Task: estimate the r2SCAN+U result for MnPd₂O₄ in I4₁/amd, tetragonal.
Answer: calculated least direct gap 0.78 eV

Task: estimate the HSE06 result for TlBI4 in I-4.
Answer: calculated least direct gap 3.53 eV